DFT results

With PET-MAD-S 1.6+D3(BJ) (machine-learned potential), we obtain for the (110) face of YScIn2N4 (P4mm, no. 99) (9.4 Å film) a surface energy σ of 1.25 J/m2.
With DFT-HSE06, we obtain for the (110) face of CaSc4Pd5 (P4/mmm, no. 123) (9.4 Å film) (remark: doubtful: it includes the strain energy of another functional's geometry) a surface energy σ of 1.14 J/m2.
Calculations on the (110) face of Sc5SnBi4 (I4/m, no. 87) (6.6 Å film) with BEEF-vdW (remark: doubtful: it includes the strain energy of another functional's geometry) yield a surface energy σ of 0.73 J/m2.
With SevenNet-0 (machine-learned potential), we obtain for the (10-10) face of Sc6RhAs2 (P-62m, no. 189) (12.7 Å film) a surface energy σ of 0.75 J/m2.
With DFT-HSE06, we obtain for the (010) surface of La2NiGaSi2 (Imm2) (4.2 Å film) (remark: doubtful: it includes the strain energy of another functional's geometry) a surface energy σ of 1.35 J/m2.
Calculations on the (110) face of ZrAu (P4/nmm, no. 129) (12.4 Å film) with DFT-HSE06 (remark: doubtful: it includes the strain energy of another functional's geometry) yield a surface energy σ of 1.55 J/m2.
With DFT-PBEsol, we obtain for the (11-20) face of ordered Ba0.5Sr0.5Se0.5Te0.5 (R3m, no. 160) (7.0 Å film) a surface energy σ of 0.67 J/m2.
Calculations on the (11-20) surface of Sc4Pt3Ga (R-3m) (11.6 Å film) with DFT-r2SCAN yield a surface energy σ of 1.23 J/m2.
With GAM, we obtain for the (10-10) face of La3CoGa3Sn2 (P-62m, no. 189) (12.8 Å film) (remark: doubtful: it includes the strain energy of another functional's geometry) a surface energy σ of 0.64 J/m2.
Calculations on the (100) surface of CaPdBi (Pnma) (3.7 Å film) with DFT-r2SCAN yield a surface energy σ of 0.80 J/m2.
With DFT-PBEsol, we obtain for the (100) face of TaWAu (P4/nmm, no. 129) (4.9 Å film) a surface energy σ of 2.84 J/m2.
With BEEF-vdW, we obtain for the (101) surface of ScTi2Ga4 (I4/mmm) (8.3 Å film) (remark: doubtful: it includes the strain energy of another functional's geometry) a surface energy σ of 1.40 J/m2.
With DFT-PBEsol, we obtain for the (11-20) face of BaPtZn (P6_3/mmc, no. 194) (6.6 Å film) a surface energy σ of 0.82 J/m2.
With PET-OMat-S (machine-learned potential), we obtain for the (110) face of RuPtNi2 (P4/mmm, no. 123) (7.4 Å film) a surface energy σ of 2.33 J/m2.
Calculations on the (100) face of SrRuP (P4/nmm, no. 129) (4.0 Å film) with SevenNet-0 (machine-learned potential) yield a surface energy σ of 0.90 J/m2.
Calculations on the (101) face of CaTaGe (P4/nmm, no. 129) (14.3 Å film) with DFT-HSE06 (remark: doubtful: it includes the strain energy of another functional's geometry) yield a surface energy σ of 1.71 J/m2.